{"compound": "CoPaON", "space_group": "P4/mmm, No. 123", "method": "r²SCAN", "unscreened Drude plasma frequency ħω_p [eV]": 3.20, "lowest plasmon energy [eV]": 15.12, "solar absorptance at zero transmittance [%]": 66, "visible light transmittance of a 10 nm film [%]": 45, "mean imaginary part of the interband dielectric function from 800 to 2500 nm": 4.2}
{"compound": "TiNbVSn", "space_group": "F-43m, No. 216", "method": "r²SCAN", "remark": "metallic, and in good metals electrons carry most of the heat", "bulk modulus divided by modulus of rigidity": 2.25, "speed of sound (longitudinal) [km/s]": 5.37, "speed of sound (transverse waves) [km/s]": 2.84, "Debye-averaged speed of sound [km/s]": 3.17, "characteristic Debye temperature Θ [K]": 365, "minimum lattice thermal conductivity κ_min [W/m-K]": 0.92}